* Ge2S3Se, sheet, on the lattice of Sn2S3Se: r2SCAN mean distance to the nearest neighbour 2.497 Å, height between the outermost atoms 2.767 Å, mean distance from the Ge site to its 6 nearest neighbours 2.528 Å